Computed values

free-standing 2H-MoS<sub>2</sub> ML with Pt at one Mo site and an H atom adsorbed beside it; rev-vdW-DF2 (remark: not checked against measurements); binding energy (positive if they attract) (between neutral defects) 2.23 eV
vacancy of S beside a vacancy of S in the same plane in free-standing monolayer MoSSe (Janus 2H); rev-vdW-DF2 (remark: the same atoms are lower as another defect; not checked against measurements); binding energy (positive if they attract) (between neutral defects) 0.04 eV
substitutional Nb–S vacancy complex, with Nb at the W site, in freestanding monolayer 2H-WS<sub>2</sub>; DFT-HSE06 (remark: not checked against measurements); binding energy (positive if they attract) (between neutral defects) 0.12 eV
Al<sub>3</sub>Cu<sub>2</sub> (space group No. 164), v<sub>Al</sub> defect; DFT-PBEsol (remark: not checked against measurements; its lowest form is Cu vacancy plus Cu on Al's site); binding energy (positive if they attract) (Cu vacancy and Cu on Al's site) 0.18 eV
N_Se–V_Se complex with the vacancy across the layer in free-standing monolayer 2H-WSe<sub>2</sub>; DFT-HSE06 (remark: not checked against measurements); binding energy (positive if they attract) (between neutral defects) 0.75 eV
a vacancy of S beside a vacancy of S across the layer in free-standing monolayer GeS (puckered); DFT-HSE06 (remark: depends on the cell's size; not checked against measurements); binding energy (positive if they attract) (between neutral defects) 0.38 eV
YAl<sub>3</sub> (space group No. 194), V_Al-V_Y divacancy; DFT-r2SCAN (remark: not checked against measurements); binding energy (positive if they attract) (Al vacancy and Y vacancy) 0.09 eV
CaAl<sub>4</sub> (space group No. 139), V_Al-V_Ca divacancy; RPBE (remark: not checked against measurements); binding energy (positive if they attract) (Al vacancy and Ca vacancy) 0.05 eV